Crystal & Symmetry & System & Theory & Result \\
\hline
Ba5Y8Mn4O21(110) slab & I4/m & - & r2SCAN meta-GGA & surface energy 1.06 J/m2 \\
LiMgSbO4(110) slab & Imma & - & r2SCAN+rVV10 & surface energy 1.23 J/m2 \\
Sr5CaO6 & C2/m & - & AFQMC on cohesion (against r2SCAN) & correction by AFQMC to the cohesive energy -0.08 eV per atom \\
BST50 (BaSrTi2O6) & P4/mmm & (110)-oriented surface & r2SCAN+U & surface energy 1.27 J/m2 \\
RuGe2(20-1) slab & C2/m & - & r2SCAN meta-GGA & work function 4.86 eV \\
silicon monoselenide (SiSe) & Fm-3m & (100)-oriented surface & r2SCAN+rVV10 & ionization energy 3.80 eV \\
CaFe2O4-type BaGd2O4 & - & - & HSE06 hybrid DFT & formation energy -3.29 eV/atom \\
MnAl3(120) slab & P-1 & - & r2SCAN meta-GGA & surface energy 1.24 J/m2 \\